First-principles data

| Crystal | Space group | Theory | Result |
|---|---|---|---|
| Cd3MnBr8 | R-3m, No. 166 | r2SCAN+U+rVV10 | me* in the ab plane 0.30 m_e; electron effective mass me* along the c direction 0.35 m_e |
| C14H12N2O4Pb | P-1, No. 2 | r2SCAN+rVV10 | conduction-band effective mass at 7° from the normal to the (001) plane 2.6 m_e; me* at 21° from [1−10] 5.9 m_e; me* at 13° from [110] 12 m_e |
| Cu2FeAlO4 | P-3m1 | r2SCAN+U | me* in the ab plane 1.9 m_e |
| C26H18F8N4O8 | P-1, No. 2 | r2SCAN+rVV10 | effective electron mass along a direction 17° from [010] 3.8 m_e; electron m* at 18° relative to the a axis 6.6 m_e |
| Mg2NiCl6 | C2/m, No. 12 | r2SCAN+U+rVV10 | electron effective mass me* along the b direction 2.4 m_e |
| Ba2MnAlS5 | Cmc21, No. 36 | r2SCAN+rVV10 | electron effective mass me* along the b direction 0.71 m_e; conduction-band effective mass along a 8.3 m_e |
| Cu3Fe4(PO4)6 | P-1, No. 2 | r2SCAN+U | electron effective mass me* along the b direction 8.2 m_e |
| potassium pentachlorooxorhenate(V) | Pnma, No. 62 | r2SCAN+rVV10 | electron effective mass me* along the b direction 1.6 m_e; conduction-band effective mass along a 16 m_e |
| NaBiTe2 | R-3m, No. 166 | r2SCAN+rVV10 | me* in the ab plane 0.13 m_e; electron effective mass me* along the c direction 1.1 m_e |
| CuTh2(PO4)3 | C2/c, No. 15 | r²SCAN | electron effective mass me* along the c direction 2.0 m_e; electron effective mass me* along the b direction 4.0 m_e; effective electron mass along a* 16 m_e |
| TbErGeBr2 | P3m1, No. 156 | r2SCAN+rVV10 | me* in the ab plane 0.22 m_e; electron effective mass me* along the c direction 1.1 m_e |
| YPO4·2H2O | C2/c, No. 15 | r2SCAN+rVV10 | conduction-band effective mass at 5° from the normal to the (001) plane 0.53 m_e; electron m* at 5° relative to the a axis 0.57 m_e; electron effective mass me* along the b direction 0.61 m_e |
| Sr2LaSbO6 | P21/c, No. 14 | r²SCAN | conduction-band effective mass at 5° from the normal to the (001) plane 0.62 m_e; electron effective mass me* along the b direction 0.77 m_e; electron m* at 5° relative to the a axis 0.80 m_e |
| La5C2Cl9 | P-1, No. 2 | r²SCAN | me* (15° from [001]) 1.5 m_e; electron m* at 13° relative to the a axis 2.8 m_e; conduction-band effective mass 15° off the ac-plane normal 4.0 m_e |
| lead(II) titanate | P21/m, No. 11 | r²SCAN | electron effective mass me* along the b direction 1.1 m_e; me* at 17° from the (100) plane normal 2.4 m_e; me* (17° from [001]) 3.7 m_e |
| C9H13Cl2CuN3 | P-1, No. 2 | r2SCAN+rVV10 | conduction-band effective mass at 14° from the normal to the (001) plane 34 m_e |
| CsTlNbCl6 | C2/c | r2SCAN+rVV10 | me* at 12° from the (100) plane normal 5.3 m_e; me* (12° from [001]) 13 m_e; electron effective mass me* along the b direction 16 m_e |
| FrCeZnSe3 | Cmcm, No. 63 | r2SCAN+rVV10 | conduction-band effective mass along a 6.4 m_e; electron effective mass me* along the c direction 18 m_e |
| Li2NiBr4 | Cmmm | r2SCAN+U | electron effective mass me* along the c direction 1.7 m_e; conduction-band effective mass along a 4.2 m_e |
| C17H13NO2 | P21, No. 4 | r2SCAN+rVV10 | electron m* at 3° relative to the a axis 1.8 m_e; electron effective mass me* along the b direction 2.6 m_e; conduction-band effective mass at 3° from the normal to the (001) plane 12 m_e |
| BaLaNiRuO6 | I-4, No. 82 | r2SCAN+U | me* in the ab plane 7.1 m_e; electron effective mass me* along the c direction 6.3 m_e |
| Sr2As6O11 | P1, No. 1 | r²SCAN | effective electron mass along a direction 19° from [010] 1.3 m_e; electron m* at 15° relative to the a axis 3.8 m_e; conduction-band effective mass at 10° from the normal to the (001) plane 17 m_e |
| Na3B3O4(OH)4 | Cc, No. 9 | r²SCAN | electron effective mass me* along the c direction 0.49 m_e; electron effective mass me* along the b direction 0.59 m_e; effective electron mass along a* 0.60 m_e |
| scheelite-type LiBiF4 | - | r²SCAN | me* in the ab plane 1.3 m_e; electron effective mass me* along the c direction 6.2 m_e |